Zn3Ni2Pd, (110)-oriented film, film thickness ~8 Å
functional: PBEsol
work function φ: 4.62 eV

Zn5SrBa4 (space group P4/mmm), (110) surface, t_film = 11.2 Å
functional: PBEsol
work function φ: 2.59 eV